the study of adsorption in HSE06+D4 (starting from r²SCAN's structures) gives the (001) surface of AgVOF4 [P21/c] an adsorption energy of CO by HSE06+D4 of -0.46 eV.

r2SCAN predicts that the (10-14) surface of OSc₂Sr [R-3m, #166] has a surface energy of 0.5 J/m².

r2SCAN gives CoMn₃Nb₂ [P6₃/mmc, #194] a formation energy of -0.1 eV per atom.

HSE06 gives O₃PdS [P2₁/m, #11] a theoretical least direct gap of 2.71 eV.

r2SCAN predicts that AuInZr [F-43m, #216] has a formation energy of -0.6 eV per atom.

r2SCAN gives Au₁₆MoY₁₅ [Fm-3m, #225] a formation energy of -0.8 eV per atom.

r2SCAN predicts that DyAl3C3 [P63/mmc] has a shear modulus of 148 GPa and a Young's modulus of 344 GPa.

r²SCAN, against HSE06's band edges gives interstitial B in Cu2Nb8O21 [C2/m] a defect's deepest level, from the nearer band edge of 0.52 eV.

HSE06 gives O₆Sc₃V [Ia-3, #206] a theoretical band gap of 3.2 eV.

RPBE predicts that the (101) surface of AsGaSr [Pnma, #62] has an adsorption energy of H by RPBE of -0.02 eV.

RPBE gives the (001) surface of Cu₅Ga₇Sc [Imm2, #44] an adsorption energy of C by RPBE of 2.82 eV.

r²SCAN+U predicts that interstitial F in CaFeO2 [P-421m] has a volume that one added F atom takes up of 15.5 Å³ and a change of the cell's net moment with one F atom added of 1 μB.

r2SCAN gives the (010) surface of AlHfZn [Cmmm, #65] a surface energy of 1.9 J/m².

r2SCAN gives Ni₃P₄Sc₂ [Cmce, #64] a bulk modulus of 140 GPa.

r²SCAN+rVV10 predicts that the (10-1) surface of Bi₃S₆Te [P-1, #2] has a surface energy of 0.3 J/m².

HSE06+D3 gives 4H-Br₂Cd a net magnetic moment of 0.0 μB per atom.

r2SCAN predicts that Au₄Cu₁₅Ga [P4/mmm, #123] has a volume of 13 Å³ per atom.

r2SCAN gives the (112) surface of N₅Sc₄Ti [I4/mmm, #139] a surface energy of 1.6 J/m².

r2SCAN gives AsTe₂₆Zr₂₇ [P-6m2, #187] a net magnetic moment of 0.0 μB per atom.

r2SCAN gives Bi₃O₆Sc [R-3, #148] an electronic permittivity by r2SCAN of 5.27.

optB86b-vdW gives ScSe₄Te [C2/m, #12] an exfoliation energy of 25.2 meV/Å².

r²SCAN+rVV10 gives AgHg₂InTe₄ [I-4, #82] a net magnetic moment of 0.0 μB per atom.

r2SCAN predicts that the (100) surface of AlNb₂ [P4₂/mnm, #136] has a surface energy of 2.4 J/m².

r²SCAN, harmonic predicts that NbBO4 [I-4] has a lowest optical phonon at Γ (negative if imaginary) by r2SCAN of 47 cm⁻¹, a highest phonon at Γ without the LO shift by r2SCAN of 1117 cm⁻¹, a lowest phonon among the waves that double the cell (negative if imaginary) by r2SCAN of 12 cm⁻¹, a most imaginary phonon (negative, or 0 if there is none) by r2SCAN of 0 cm⁻¹, a top of the phonon spectrum by r2SCAN of 1160 cm⁻¹ and a mean phonon frequency by r2SCAN of 506 cm⁻¹.

r²SCAN+rVV10 gives Cu₂Te₃ [C2/m, #12] a volume of 26 Å³ per atom.

r2SCAN predicts that the (01-12) surface of N₅Ti₈ [R-3m, #166] has a surface energy of 1.8 J/m².

r²SCAN+rVV10 predicts that ordered SnTe₀.₇₅Se₀.₂₅ [P2/c, #13] has a net magnetic moment of 0.0 μB per atom.

r2SCAN predicts that the (210) surface of IrMoTi₂ [Fm-3m, #225] has a work function of 4.0 eV.

r2SCAN gives CaMnN₃Na₃ [C2/m, #12] a formation energy of -0.4 eV per atom.

r2SCAN predicts that the point defect V_Pd⁰ in CuLaPdSi₂ [I-4m2, #119] (palladium-rich environment) has a formation energy of 2.2 eV.

r2SCAN gives C₃Ta₂V [P-3m1, #164] a density of 11.85 g/cm³, an energy above competing phases of 48 meV/atom, a cohesive energy of 7.85 eV/atom and a states at Fermi level of 0.31 per eV per atom.

r2SCAN gives CuMnO₃ [P-1, #2] a volume of 10 Å³ per atom.